When B on Si's site next to S on C's site in 4H-SiC (P63mc) (4H polytype, charge 0, spin 1/2, on the hexagonal site of C and the hexagonal site of Si, about Cs symmetry, nucleus: Si with 4 C at 1.88 to 1.90 Å, 2.83 Å from the atom with the most spin) is calculated with hybrid DFT (HSE06) (remark: the cell is far too small for this state; sensitive to the k-mesh; the isotropic part lacks core polarization), the principal ²⁹Si hyperfine value (smallest in size) is 0.70 MHz, the principal ²⁹Si hyperfine value (middle in size) is 6.71 MHz and the principal ²⁹Si hyperfine value (largest in size) is 6.86 MHz.